Compound & Symmetry & Case & Functional & Remark & Result \\
\hline
CH$_3$Cl_ad → CH$_3$_ad + Cl_ad on δ-Ni$_2$Si (100) (Ni-terminated, axes b < a < c) & - & - & r²SCAN+rVV10//rev-vdW-DF2 & the same calculation in rev-vdW-DF2 missed its lab check & reaction barrier measured from the adsorbed reactant 0.72 eV; TS energy vs. gas-phase reactant -0.19 eV \\
bcc Mo(110) / 4 atomic planes of Mo2N (fcc metal with ordered N in half of its octahedral holes)(001) / bcc Mo(110) junction & - & films in order from the bottom, supercell of 8/3/8 surface cells, strained ≤ 3.2% to match, close-packed rows of each film at 8° then 8° to those of the film below & r2SCAN meta-GGA & an idealized interface; a layer is distorted or partly rebuilt; a lower structure may exist & interface spacing between the bottom Mo and Mo$_2$N 2.28 angstrom; shortest Mo-N distance across the bottom Mo$_2$N/Mo interface 2.07 angstrom; shortest Mo-Mo distance (between the lower Mo and the Mo2N) 2.46 Å \\
a-GaZnO (Ga:Zn = 1:2) & - & Ga atom (bonded to 4 O at 1.78 to 1.97 Å), quenched sample no. 2, free of defects & r²SCAN with semicore states & such values missed their lab check; a learned potential made the glass; the sign means little, as η is near 1 & quadrupole interaction constant C_Q of the ⁷¹Ga nucleus 29.4 MHz \\
interstitially incorporated Zn in amorphous Al$_2$SiO$_5$ & - & q = 0, average of the lowest-energy sites of the cells & r2SCAN meta-GGA & this method missed its lab check; a learned potential made the glass & separation of the zinc atom from its closest neighbor 2.06 angstrom \\
RP-structured Sr$_5$Ti$_4$O$_{13}$ & - & C2/c film in (001) orientation, strained +0.5% along both in-plane directions & DFT-LDA & not checked against measurements & total-energy difference (strained minus stress-free cell) 12.7 meV per formula unit; average in-plane stress (tensile positive) 1.4 GPa \\
clean Ru(0001) & - & HfCl4 adsorbed on a full inhibitor layer of ethanethiol (bound by EtSH → C2H5S* + ½ H2; 6.3 per nm²), 1.57 nm² slab cell, gas phase at 10 Pa & transition-state theory on rev-vdW-DF2//r²SCAN+rVV10 & not checked against measurements; with estimated vibrations & base-10 logarithm of the equilibrium fractional coverage of the intact adsorbate at 250 °C, without reactions -10.8 \\
diamond cubic elemental silicon & Fd$\bar{3}$m, #227 & interstitial Au, charge 0, spin 1/2, about Td symmetry, nucleus: Si with 4 Si at 2.35 to 2.36 Å, 4.55 Å from the atom with the most spin, mean of 12 alike & PBEsol on HSE06 geometries & this charge is never the stable one; probably depends on the cell's size & spin density integrated over the atom's Voronoi cell 0.010 electrons \\
a-GaZnO (Ga:Zn = 1:1) & - & O atom (bonded to 1 Ga and 3 Zn; 2.98 Å from the defect) at an O vacancy holding one H (charge +1; as H on metal; the missing O was bonded to 3 Ga; nearest metals Ga at 1.7 Å, Ga at 2.0 Å, Ga at 2.7 Å, Zn at 3.2 Å and Zn at 3.2 Å) & HSE06 on r²SCAN geometries & such values missed their lab check; a learned potential made the glass & ¹⁷O C_Q 2.42 MHz \\